Calculated properties

| crystal | symmetry | method | magnetic moment per atom [μ_B/atom] |
|---|---|---|---|
| TiZr3Mg2C2 | R3m | DFT-r2SCAN | 0.00 |
| Mg2BO3F | Pnma | DFT-r2SCAN | 0.00 |